Calculated properties

PBEsol ΔSCF on HSE06 geometries predicts that a Si atom (bonded to 1 H at 1.58 Å, 1 O at 1.63 Å and 2 Si at 2.34 to 2.37 Å; bonded to the added H; 2.4 Å into the Si from the interface) at interstitial H (charge +1; 1.9 Å into the Si from the interface) in a stack of SiO₂/Si(001) (model 2) (remark: atoms' shifts narrowly missed their lab check; one small model of the interface; the frozen core made Si's shifts 12% too large in test molecules) has a ΔE_B(Si 2p) relative to the same atom in the defect-free system of 0.90 eV, an initial-state part of the defect-induced Si 2p BE shift (same atom, with vs. without the defect) of 0.99 eV and a final-state term of ΔE_B(Si 2p) relative to the same atom in the defect-free model of -0.09 eV.